| crystal | symmetry | system | method | ΔE_sub [eV] |
|---|---|---|---|---|
| intermetallic Mg2ScZn | P4mm | Al incorporated on the Zn sublattice, 1 in 8 | MACE-MPA-0 (machine-learned potential) | 0.12 |